SevenNet-0+D3(BJ) (machine-learned potential) gives NaTa$_3$O$_8$ in Pmmn, orthorhombic (ε = +2.4% along [010], all other strain components zero) an energy relative to the unstrained cell of 3.364 meV/atom and a uniaxial stress, positive in tension of 3.085 GPa.

rigid-ion Morse (force field) predicts that Mg2TiGeO6 in R3 (+1.5% biaxial strain in the (0001) plane) has an energy relative to the unstrained cell of 6.077 meV/atom and a mean in-plane stress, positive in tension of 6.189 GPa.

GGA-PBE predicts that Ba3HfTi2O9 in Cmmm (-2% uniaxial strain along [100]) has an energy relative to the unstrained cell of 4.780 meV/atom and a uniaxial stress, positive in tension of -5.466 GPa.

GGA-PBEsol predicts that rutile GeO2 in P42/mnm (+2.4% biaxial strain in the (001) plane, other dimensions held) has an energy relative to the unstrained cell of 13.22 meV/atom and a mean in-plane stress, positive in tension of 9.222 GPa.

GFN1-xTB (tight binding) gives CoNiSi$_4$ in C2/m, monoclinic (uniaxial strain ∥ [100]: -3.6%) an energy relative to the unstrained cell of 6.548 meV/atom and a uniaxial stress, positive in tension of -4.512 GPa.

PET-MAD-S 1.6 (machine-learned potential) gives ordered Sn$_{0.5}$Ge$_{2.5}$N$_4$ in Pm, monoclinic (-1.2% isotropic strain within the (001) plane) an energy relative to the unstrained cell of 3.312 meV/atom and a mean in-plane stress, positive in tension of -3.469 GPa.

SevenNet-0 (machine-learned potential) gives La$_2$RuAlO$_6$ in I4/m, tetragonal (+1% biaxial strain parallel to (001), zero out-of-plane strain) an energy relative to the unstrained cell of 2.764 meV/atom and a mean in-plane stress, positive in tension of 3.561 GPa.

GGA-PBE gives W2MoO9 in Cmmm (+2% biaxial strain in the (001) plane, other dimensions held) (remark: doubtful) an energy relative to the unstrained cell of 15.49 meV/atom.

revPBE predicts that BaTiO$_3$ in Amm2, orthorhombic (-2.4% isotropic strain within the (100) plane) has an energy relative to the unstrained cell of 5.738 meV/atom and a mean in-plane stress, positive in tension of -3.101 GPa.

r²SCAN gives beta-quartz SiO$_2$ (-1% isotropic strain within the (11$\bar{2}$0) plane) an energy relative to the unstrained cell of 2.126 meV/atom and a mean in-plane stress, positive in tension of -2.228 GPa.

PET-OMAD-S (machine-learned potential) predicts that YZnPO in R-3m (-0.8% biaxial strain in the (10-10) plane) has an energy relative to the unstrained cell of 1.252 meV/atom and a mean in-plane stress, positive in tension of -1.599 GPa.

CHGNet 0.3.0 (machine-learned potential) predicts that Cu2GaAlO4 in Pnnm (-1.5% biaxial strain in the (001) plane) has an energy relative to the unstrained cell of 5.264 meV/atom and a mean in-plane stress, positive in tension of -5.512 GPa.